Simulation summary

r2SCAN molecular dynamics run on H-terminated Si0.5Ge0.5(100)-(2×1) (one H per dimer atom) after addition of 2.4 HCl per nm², recoil ejection of GeH2 from the surface, kick along the outward normal to the group GeH2 as a whole, which has 2 Ge-Ge bonds to the surface and whose Ge lies 3.11 Å below the highest atom, 1.22 nm² cell at 0 K, one trajectory after a recoil of 5.174 eV finished: perpendicular kinetic energy E_⊥ of GeH2 at 16.19 fs = 4.19 eV, perpendicular kinetic energy E_⊥ of GeH2 at 31.59 fs = 2.75 eV, perpendicular kinetic energy E_⊥ of GeH2 at 53.59 fs = 1.25 eV, perpendicular kinetic energy E_⊥ of GeH2 at 91.53 fs = 0.37 eV, perpendicular kinetic energy E_⊥ of GeH2 at 146.98 fs = 0.38 eV, perpendicular kinetic energy E_⊥ of GeH2 at 196.54 fs = 0.36 eV